{"compound": "cesium hafnium fluoride (Cs2HfF6)", "space_group": "Fm-3m", "method": "r2SCAN", "mass density [g/cc]": 4.789, "mean nearest-neighbor separation [Å]": 2.273, "lattice parameter along the a axis [Å]": 9.183, "mean distance d_avg of the 6 nearest atoms from the Hf site [Å]": 1.990}
{"compound": "Pb5SnS3Te3", "space_group": "Cm", "method": "PBEsol", "mass density [g/cc]": 7.731, "mean nearest-neighbor separation [Å]": 2.940, "lattice parameter along the a axis [Å]": 22.57, "lattice parameter b [Å]": 4.352, "lattice constant c [Å]": 7.548, "conventional unit cell angle β [degrees]": 108.8}